Calculated properties

formula & space group & case & theory & remark & result \\
\hline
hexagonal SmMn6Ge6 & P6/mmm & Al atom occupying a Ge lattice site (site 2 of 3), 1 of 18 replaced & GGA-PBEsol & - & density of states within about 0.4 eV of the Fermi energy 1.171 states/eV per atom; max. atomic spin moment ms 5.233 μ_B \\
trigonal TiSn3S7Te & P3m1 & Cl atom occupying a S lattice site (site 2 of 7), 1 of 21 replaced & rVV10 & - & density of states within about 0.4 eV of the Fermi energy 0.483 states/eV per atom \\
Mn2FeGa & P4/mmm & neutral H interstitial, 32-atom cell & GGA-PBEsol & - & density of states within about 0.4 eV of the Fermi energy 0.857 states/eV per atom; near-EF spin polarization 13.87 %; cell spin magnetic moment 44.24 μ_B; max. atomic spin moment ms 1.928 μ_B \\
tetragonal Ti3CrPt12 & P4/mmm & - & r²SCAN & - & density of states within about 0.4 eV of the Fermi energy 0.561 states/eV per atom; near-EF spin polarization 29.39 %; max. atomic spin moment ms 3.520 μ_B \\
orthorhombic AgMnSnSe4 & Imma & - & GGA-PBEsol & - & density of states within about 0.4 eV of the Fermi energy 0.388 states/eV per atom; near-EF spin polarization -12.08 %; max. atomic spin moment ms 2.824 μ_B \\
trigonal Zr3Ta2AlC2 & P3m1 & neutral Ta vacancy (site 1 of 2), calculated in a cell of 32 atoms & GGA-PBEsol & - & density of states within about 0.4 eV of the Fermi energy 0.593 states/eV per atom \\
Sc4SbTe3 & Cmmm & Bi substituting for Sb, 1 in 4 & vdW-DF-C09 & - & density of states within about 0.4 eV of the Fermi energy 0.706 states/eV per atom \\
trigonal Co2AlSi2 & P-3m1 & Tl atom occupying an Al lattice site, 1 of 6 replaced & SOGGA & - & density of states within about 0.4 eV of the Fermi energy 0.341 states/eV per atom \\
tetragonal BaMnFeAs2 & I-4m2 & Cu atom occupying a Mn lattice site, 1 of 5 replaced & GGA-PBEsol & doubtful & density of states within about 0.4 eV of the Fermi energy 0.726 states/eV per atom; near-EF spin polarization 3.79 %; cell spin magnetic moment 3.222 μ_B; max. atomic spin moment ms 2.376 μ_B \\
tetragonal CoNi6Cu & P4/mmm & - & r²SCAN+rVV10 & - & density of states within about 0.4 eV of the Fermi energy 0.980 states/eV per atom; near-EF spin polarization -70.23 %; max. atomic spin moment ms 2.054 μ_B \\
monoclinic Ni3CoPt2 & Pm & - & HSE & - & density of states within about 0.4 eV of the Fermi energy 0.272 states/eV per atom; near-EF spin polarization -22.76 %; max. atomic spin moment ms 2.220 μ_B \\
tetragonal Nb3Au2 & I4/mmm & Ca atom occupying an Au lattice site, 1 of 10 replaced & TM & - & density of states within about 0.4 eV of the Fermi energy 0.670 states/eV per atom \\
monoclinic NiRhCo8Pt & Cm & - & r²SCAN & - & density of states within about 0.4 eV of the Fermi energy 0.871 states/eV per atom; near-EF spin polarization -70.81 %; max. atomic spin moment ms 2.051 μ_B; E_mix (ref. Rh2Co8Pt and Ni2Co8Pt, both C2/m) -1.027 meV atom⁻¹ \\
orthorhombic Ti6MoCo5 & Cmmm & - & r²SCAN+rVV10 & - & density of states within about 0.4 eV of the Fermi energy 0.900 states/eV per atom \\
tetragonal BaAuZn2Si & I4mm & - & GGA-PBEsol & - & density of states within about 0.4 eV of the Fermi energy 0.386 states/eV per atom \\
alpha-Ti3C2Si & - & Ga atom occupying a Si lattice site, 1 of 8 replaced & r²SCAN & - & density of states within about 0.4 eV of the Fermi energy 0.292 states/eV per atom \\
monoclinic Pd8Cd7AuBi2 & C2 & - & HISS & - & density of states within about 0.4 eV of the Fermi energy 0.279 states/eV per atom \\
tetragonal CaMg2Cu4 & I4/mmm & neutral Ca on the Mg site, calculated in a cell of 28 atoms & GGA-PBEsol & - & density of states within about 0.4 eV of the Fermi energy 0.388 states/eV per atom \\
triclinic Ni2Cu13 & P-1 & neutral C interstitial, calculated in a cell of 30 atoms & GGA-PBEsol & - & density of states within about 0.4 eV of the Fermi energy 0.416 states/eV per atom \\
Mg5In & C2/m & Ca substituting for Mg (site 3 of 3), 1 in 45 & r²SCAN & doubtful & density of states within about 0.4 eV of the Fermi energy 0.374 states/eV per atom \\
trigonal ordered Zr0.25Ti0.75Zn2 & P3m1 & Cu atom occupying a Zn lattice site (site 1 of 4), 1 of 24 replaced & HSE & - & density of states within about 0.4 eV of the Fermi energy 0.356 states/eV per atom; near-EF spin polarization -7.46 %; cell spin magnetic moment 18.11 μ_B; max. atomic spin moment ms 1.577 μ_B \\
Ca5Mg4Al & P4/mmm & neutral Ca-on-Al antisite, 40-atom cell & DFT-LDA & - & density of states within about 0.4 eV of the Fermi energy 0.748 states/eV per atom \\
LuCu2O4 & I41/a & - & r²SCAN+rVV10 & - & density of states within about 0.4 eV of the Fermi energy 0.242 states/eV per atom; near-EF spin polarization 90.60 %; max. atomic spin moment ms 0.343 μ_B \\
trigonal Zr6AuBi2 & P31m & - & r²SCAN & - & density of states within about 0.4 eV of the Fermi energy 0.662 states/eV per atom \\